Fe2NiPt5 [I4/mmm, #139] by BLYP (remark: doubtful: it includes the strain energy of another functional's geometry) -> excess enthalpy over a mechanical mixture of Pm-3m FeNi3 and Pm-3m FePt3 -15.54 meV atom⁻¹